Q: What does rev-vdW-DF2//r2SCAN+rVV10 give for the reaction [C2H5O]* + MoCl5 → Cl* + [C2H5O]MoCl4 at a full inhibitor layer of ethanol (bound by EtOH + OH* → C2H5O* + H2O; 3.4 per nm²) on a-SiO2 slab with 4.1 surface OH per nm² (supercell area of 1.45 nm²) (remark: not checked against measurements; one patch of a glass that a learned potential made; the slab has a lower form)?
A: The saddle-point energy relative to the isolated reactants is 0.48 eV, the activation energy from the adsorbed state is 1.03 eV, the ΔE_rxn (separated reactants → adsorbed products) is -0.70 eV and the reaction energy from the separated reactants to the separated products is 0.01 eV.